When VSO4 (Cmcm) is calculated with r²SCAN+U, the net magnetic moment μ is 0.00 Bohr magnetons per atom.